Computed values

| crystal | space group | system | functional | result |
|---|---|---|---|---|
| orthorhombic Ba-Mg-Ga compound BaMg2Ga6 | Immm | Zn_Ga defect (3-fold site), 1 in 24 | r2SCAN | unit-cell parameter a 4.326 Å; length of lattice vector b 7.647 Å; unit-cell edge length c 11.96 Å; average distance from the dopant site to its 3 nearest neighbors 2.483 Å; volume change per atom -0.126 % |
| hexagonal Zr3Hf3Ge2P | P-62m | - | PBEsol | calculated E_gap 0.00 eV |